{"formula": "gas-phase abstraction Ru(EtCp)2 + H → Ru(cyclo[C(CH2CH2)CHCHCHCH])(EtCp) + H2", "xc": "ωB97X-D3(BJ)", "reacting C-H bond length in reactant 1 [angstrom]": 1.10, "MBO of the reacting C–H bond in reactant 1": 0.97, "Hirshfeld partial charge on the Ru atom of the first reactant [e]": 0.30, "partial charge on the reacting carbon atom of the first reactant (Hirshfeld) [e]": -0.12}